DFT results

formula, space group, case, method, remark, result
TiPd5Si, P4/mmm, "neutral Ti antisite on the Si site (Ti_Si), 28-atom cell", HISS, -, density of states within about 0.4 eV of the Fermi level 0.205 states/eV per atom
TaPt, Pmma, -, GAM, -, density of states within about 0.4 eV of the Fermi level 0.599 states/eV per atom
Hf2S, P63/mmc, "C substituting for S, 1 in 8", MACE-MPA-0 (machine-learned potential), -, substitution energy 2.56 eV
HfZrTaSe6, -, "neutral Hf vacancy in a sheet, 36-atom cell", DFT (r2SCAN), -, height between the outermost atoms 3.162 Å; mean outward shift of the defect site's first shell of neighbours 0.035 Å; largest shift of a host atom 0.193 Å
Zr6Pb2O, P4/mnc, "neutral O self-interstitial (O_i), 36-atom cell", BEEF-vdW, -, density of states within about 0.4 eV of the Fermi level 0.734 states/eV per atom
(010) CoCuInBi surface, Pmc2_1, 5.5 Å film, BEEF-vdW, doubtful: it includes the strain energy of another functional's geometry, surface energy 0.34 J/m2
Zn3BN3, P4/mmm, -, DFT (LDA), -, density of states within about 0.4 eV of the Fermi level 0.061 states/eV per atom
Pd5Ge, C2/m, -, hybrid DFT (HSE06), -, theoretical band gap 0.00 eV